Calculated properties

r²SCAN predicts that CsCdPdF5 (space group Imma) has a F 2p electron count per atom (filled states) of 5.7 and a band center ε_2p − E_VBM of occupied F states of -4.55 eV.
r²SCAN+rVV10 predicts that C36H36N2Si2 (space group P-1) has a stiffness matrix element C24 of -5.8 GPa, a stiffness matrix element C25 of 3.7 GPa, a stiffness matrix element C26 of -5.0 GPa, a stiffness matrix element C34 of -4.8 GPa, a stiffness matrix element C35 of 2.9 GPa and a stiffness matrix element C36 of -1.2 GPa.
r²SCAN predicts that Ba2ZnO2F2 (space group I4/mmm) has a magnitude of C_Q(Zn) of 46.5 MHz, a highest-frequency Zn NQR line of 14.0 MHz, an electric field gradient V_zz at O of 6.10 ×10²¹ V/m², an asymmetry parameter of the electric field gradient at O of 0.63, a magnitude of C_Q(O) of 3.77 MHz and a highest-frequency O NQR line of 1.06 MHz.
r²SCAN predicts that AgCrHfSe4 (space group Imma) has a B_0 of 69 GPa.
r²SCAN+U predicts that ZnMn2(PO4)2 (space group C2/c) has a NN P–O separation of 1.51 Å, a NN Mn–O separation of 2.01 Å and a NN Zn–O separation of 2.05 Å.
r²SCAN gives Ba2Mg3In4Al (space group P-4m2) a mean Bader charge on barium atoms of 1.18 e, a mean Bader charge on magnesium atoms of 1.29 e, a mean Bader charge on indium atoms of -1.58 e and a mean Bader charge on aluminum atoms of 0.06 e.
r²SCAN+rVV10 predicts that C7H15ClN2O4 (space group P1) has a formation enthalpy of -0.18 eV per atom.
r²SCAN+rVV10 gives RbKWS4 (space group P21/m) a NN W–S separation of 2.18 Å, a NN K–S separation of 3.17 Å and a NN Rb–S separation of 3.40 Å.
r²SCAN gives La3Ag8Al3 (space group C2/m) an imaginary dielectric function ε_2 (interband only) at 3 eV of 7.6 and an imaginary dielectric function ε_2 (interband only) at 5 eV of 6.6.
r²SCAN gives La5Pt2Sb (space group I4/mcm) a formation enthalpy of -1.05 eV per atom.
r²SCAN+U predicts that FeSiO3 (space group C2/c) has a magnetic moment per atom of 0.00 μ_B/atom.
r²SCAN predicts that Ta4CoAs (space group P4/mcc) has a resistivity × MFP, worst axis of 38.1 ×10⁻¹⁶ Ω m².
r²SCAN predicts that YCoBC (space group P4/nmm) has an Y 4d electron count per atom (filled states) of 1.9, a Co 3d electron count per atom (filled states) of 7.8, a Co 3d-band center vs. E_F (occupied states) of -2.17 eV, a B 2p electron count per atom (filled states) of 2.6, a C 2p electron count per atom (filled states) of 3.3 and a C 2p-band center vs. E_F (occupied states) of -2.63 eV.
r²SCAN+U gives Sr2Pb2HoCu3O8 (space group P4/mmm) a NN Cu–O separation of 1.86 Å, a NN Pb–O separation of 2.15 Å, a NN Ho–O separation of 2.38 Å and a NN Sr–O separation of 2.57 Å.
r²SCAN shifted to the HSE06 gap predicts that WO3 (space group P212121) has a refractive index extrapolated to infinite wavelength of 2.28, a high-frequency relative permittivity of 5.22, a n at 589 nm of 2.39, a birefringence in the long-wavelength limit of 0.147, a birefringence Δn at 589 nm of 0.187 and an Abbe number (ν_d) of 16. In experiments on WO3 (P21/c), the refractive index is 2.3, the electronic permittivity is 5 (300 K) and the size of the birefringence is 0.42 (single crystal, 298 K, maximum birefringence, modified Chaulnes method).
r²SCAN+rVV10 gives Ba4SbP (space group C2/c) a number of interstitial electrons per formula unit of 0.03.